DFT results

DD-PBE0 gives interstitial H at the (011) twin boundary in monoclinic HfO2 (charge +1, one solute atom per 1.13 nm²) (remark: not checked against measurements; no finite-size charge correction; the two grains differ in potential) an E_seg,min (bulk interstitial reference in HfO2, negative = bound) of -0.37 eV.